tetragonal YPt$_2$Zn$_4$ (No. 139) by r²SCAN, from the Fermi surface => mean plasma energy ħω_p 4.83 eV
B2 PtAl by r²SCAN, from the Fermi surface => mean plasma energy ħω_p 8.26 eV
MgAg2Cd (Fm-3m) by r²SCAN, from the Fermi surface => mean plasma energy ħω_p 8.73 eV
orthorhombic Mg$_4$AuSn (No. 62) by r²SCAN, from the Fermi surface => mean plasma energy ħω_p 4.65 eV
orthorhombic Rh$_2$Ge (No. 62) by r²SCAN, from the Fermi surface => mean plasma energy ħω_p 2.94 eV
cubic K$_3$Hg$_4$F$_{12}$ (No. 204) by r²SCAN+rVV10, from the Fermi surface => mean plasma energy ħω_p 1.89 eV
orthorhombic Sc$_2$ZnS (No. 63) by r²SCAN, from the Fermi surface => mean plasma energy ħω_p 3.39 eV
PrRu2Ge2 (I4/mmm) by r²SCAN+rVV10, from the Fermi surface => mean plasma energy ħω_p 4.52 eV
tetragonal ZrSnTe (No. 129) by r²SCAN+rVV10, from the Fermi surface => mean plasma energy ħω_p 2.30 eV
WC-type ZrSe by r²SCAN, from the Fermi surface => mean plasma energy ħω_p 1.06 eV
orthorhombic BaPd$_2$Cd (No. 59) by r²SCAN+rVV10, from the Fermi surface => mean plasma energy ħω_p 4.00 eV
orthorhombic Ti$_5$P$_3$ (No. 62) by r²SCAN, from the Fermi surface => mean plasma energy ħω_p 1.86 eV
orthorhombic NaMgAu (No. 62) by r²SCAN, from the Fermi surface => mean plasma energy ħω_p 5.05 eV
orthorhombic MoRu$_2$ (No. 63) by r²SCAN, from the Fermi surface => mean plasma energy ħω_p 5.64 eV
In3Se2 (R-3m) by r²SCAN, from the Fermi surface => mean plasma energy ħω_p 3.61 eV
tetragonal Tc$_2$Si (No. 139) by r²SCAN, from the Fermi surface => mean plasma energy ħω_p 6.18 eV
Ba3CaGa3 (P63/mmc) by r²SCAN, from the Fermi surface => mean plasma energy ħω_p 1.82 eV
cubic OsIr$_3$ (No. 221) by r²SCAN, from the Fermi surface => mean plasma energy ħω_p 9.44 eV
orthorhombic TaNb$_2$Au (No. 65) by r²SCAN, from the Fermi surface => mean plasma energy ħω_p 5.31 eV
B2 CaCd (No. 221) by r²SCAN+rVV10, from the Fermi surface => mean plasma energy ħω_p 6.63 eV
MgBe2 (P6/mmm) by r²SCAN, from the Fermi surface => mean plasma energy ħω_p 7.18 eV
tetragonal Hf$_2$ZrSi$_2$ (No. 127) by r²SCAN, from the Fermi surface => mean plasma energy ħω_p 3.71 eV
orthorhombic Zr$_3$SiN (No. 63) by r²SCAN, from the Fermi surface => mean plasma energy ħω_p 3.24 eV
D022 TaAl$_3$ by r²SCAN, from the Fermi surface => mean plasma energy ħω_p 1.90 eV